DFT results

SrCuInTe₃ [#11], calculated at 300 K / r2SCAN+rVV10 / lattice thermal conductivity κ_L of an individual 100 nm crystallite along the a axis 0.66 W/m-K / lattice thermal conductivity along the b axis within a single 100 nm grain 1.2 W/m-K / grain-interior phonon thermal conductivity parallel to c at 100 nm grain size 0.60 W/m-K
SrCaAg2As2 [P-3m1], at 300 K / DFT (r2SCAN) / lattice thermal conductivity κ_L of an individual 100 nm crystallite along the a axis 1.4 W/m-K / lattice thermal conductivity along the b axis within a single 100 nm grain 1.4 W/m-K / grain-interior phonon thermal conductivity parallel to c at 100 nm grain size 0.87 W/m-K
Fe₂MoO₄ [#12], calculated at 300 K / r2SCAN+U / lattice thermal conductivity κ_L of an individual 100 nm crystallite along the a axis 9.3 W/m-K / lattice thermal conductivity along the b axis within a single 100 nm grain 9.4 W/m-K / grain-interior phonon thermal conductivity parallel to c at 100 nm grain size 10 W/m-K
SrHg₂O₂Cl₂ [#14], calculated at 600 K / DFT (r2SCAN) / lattice thermal conductivity κ_L of an individual 100 nm crystallite along the a axis 0.63 W/m-K / lattice thermal conductivity along the b axis within a single 100 nm grain 0.59 W/m-K / grain-interior phonon thermal conductivity parallel to c at 100 nm grain size 0.56 W/m-K
gasparite-(La) (LaAsO₄), calculated at 600 K / DFT (r2SCAN) / lattice thermal conductivity κ_L of an individual 100 nm crystallite along the a axis 1.7 W/m-K / lattice thermal conductivity along the b axis within a single 100 nm grain 1.4 W/m-K / grain-interior phonon thermal conductivity parallel to c at 100 nm grain size 1.6 W/m-K
NiRhTeO₆ [#102], calculated at 300 K / r2SCAN+U / lattice thermal conductivity κ_L of an individual 100 nm crystallite along the a axis 14 W/m-K / lattice thermal conductivity along the b axis within a single 100 nm grain 14 W/m-K / grain-interior phonon thermal conductivity parallel to c at 100 nm grain size 17 W/m-K
beta-CrPO₄, calculated at 600 K / r2SCAN+U / lattice thermal conductivity κ_L of an individual 100 nm crystallite along the a axis 12 W/m-K / lattice thermal conductivity along the b axis within a single 100 nm grain 8.4 W/m-K / grain-interior phonon thermal conductivity parallel to c at 100 nm grain size 9.5 W/m-K
MnIn₂SnO₆ [#146], calculated at 300 K / r2SCAN+U / lattice thermal conductivity κ_L of an individual 100 nm crystallite along the a axis 5.3 W/m-K / lattice thermal conductivity along the b axis within a single 100 nm grain 5.3 W/m-K / grain-interior phonon thermal conductivity parallel to c at 100 nm grain size 4.9 W/m-K
HoPO4 [I41/amd], at 600 K / DFT (r2SCAN) / lattice thermal conductivity κ_L of an individual 100 nm crystallite along the a axis 4.9 W/m-K / lattice thermal conductivity along the b axis within a single 100 nm grain 4.9 W/m-K / grain-interior phonon thermal conductivity parallel to c at 100 nm grain size 6.1 W/m-K
Ba2Ho(BO3)2Cl [P21/m], at 300 K / DFT (r2SCAN) / lattice thermal conductivity κ_L of an individual 100 nm crystallite along the a axis 1.3 W/m-K / lattice thermal conductivity along the b axis within a single 100 nm grain 1.4 W/m-K / grain-interior phonon thermal conductivity parallel to c at 100 nm grain size 0.91 W/m-K
CaSc2VO6 [P1], at 600 K / r2SCAN+U / lattice thermal conductivity κ_L of an individual 100 nm crystallite along the a axis 2.9 W/m-K / lattice thermal conductivity along the b axis within a single 100 nm grain 2.8 W/m-K / grain-interior phonon thermal conductivity parallel to c at 100 nm grain size 2.7 W/m-K
SrMg₂Sb₂ [#164], calculated at 600 K / r2SCAN+rVV10 / lattice thermal conductivity κ_L of an individual 100 nm crystallite along the a axis 2.9 W/m-K / lattice thermal conductivity along the b axis within a single 100 nm grain 2.9 W/m-K / grain-interior phonon thermal conductivity parallel to c at 100 nm grain size 2.7 W/m-K